Calculated properties

formula, space group, system, functional, remark, result, lab value
Mg1 Nb2 O6, P4̄2₁m, uniaxially strained by +2.25% along [110], DFT-PBE, -, lattice constant a 4.816 Å; lattice constant c 9.300 Å; density 4.713 g/cm³; mean distance to the nearest neighbour 1.941 Å; shortest distance from O to its first shell of neighbours 1.835 Å; longest distance from O to its first shell of neighbours 2.247 Å, "unstrained Mg1 Nb2 O6 (columbite, Pbcn): density 5.04 g/cm³"
Ti3Nb3Al2C4, P3m1, -, DFT-r2SCAN, -, lattice constant a 3.111 Å; lattice constant c 18.73 Å; density 5.545 g/cm³; mean distance to the nearest neighbour 2.261 Å, -
Mo1 N6 Nb5, P6̄m2, (0001) in-plane biaxial strain of +1.6%, DFT-PBEsol, -, lattice constant a 2.972 Å; lattice constant c 16.94 Å; density 8.259 g/cm³; mean distance to the nearest neighbour 2.217 Å; shortest distance from N to its first shell of neighbours 2.194 Å; longest distance from N to its first shell of neighbours 2.232 Å, -
Cd4 S1 Se1 Te2, Pm, P = 4 GPa, DFT-PBEsol, -, lattice constant a 7.045 Å; lattice constant b 4.293 Å; lattice constant c 7.415 Å; density 6.042 g/cm³; mean distance to the nearest neighbour 2.565 Å; shortest distance from S to its first shell of neighbours 2.465 Å, -
Fe6 Ni1 Pt1, P4/mmm, -, DFT-PBE, -, lattice constant a 4.009 Å; lattice constant c 6.166 Å; density 9.867 g/cm³; mean distance to the nearest neighbour 2.508 Å, -
WMoO6, Pmc21, +1% biaxial strain in the (001) plane, rev-vdW-DF2, -, lattice constant a 3.777 Å; lattice constant b 3.880 Å; lattice constant c 13.96 Å; density 6.099 g/cm³; mean distance to the nearest neighbour 1.790 Å; shortest distance from O to its first shell of neighbours 1.678 Å, -
Au1 Cu3 O1 S1, R3m, -, DFT-PBE, doubtful, lattice constant a 6.561 Å; lattice constant c 8.488 Å; mean distance from the Au site to its 2 nearest neighbours 2.190 Å, -
Ge1 O4 Si1, P321, (0001) in-plane biaxial strain of +2%, DFT-r2SCAN, -, lattice constant a 5.207 Å; lattice constant c 8.842 Å; density 2.635 g/cm³; mean distance to the nearest neighbour 1.660 Å; shortest distance from O to its first shell of neighbours 1.604 Å; longest distance from O to its first shell of neighbours 1.744 Å, -